Simulation summary

1. Co6GaAl5 (Cmmm, No. 65), (010) face, 18.0 Å thick: GGA-PBEsol average DOS within approximately ±0.2 eV of the Fermi level 0.492 states/eV per atom